Computed values

At the ωB97X-D3(BJ) level, the prereaction complex for gas-phase formation of WO(OH)4 and HF from WO(OH)3F and H2O by protonolysis (S = 0) shows a tungsten–fluorine distance for the bond that the reaction cleaves of 1.92 Å, a Mayer bond order of the W–F bond broken in the reaction of 0.89, a hydrogen–oxygen distance for the bond that the reaction cleaves of 0.97 Å, a Mayer bond order of the H–O bond broken in the reaction of 0.96, a d(W–O) for the bond formed by the reaction of 2.44 Å and a Mayer bond order of the W–O bond formed in the reaction of 0.27.

According to r2SCAN+rVV10//rev-vdW-DF2, dissociation of adsorbed CH3F into CH3* and F* on Al-terminated NiAl(100) (remark: not checked against measurements) has a ΔE_rxn (species adsorbed separately) of -3.24 eV.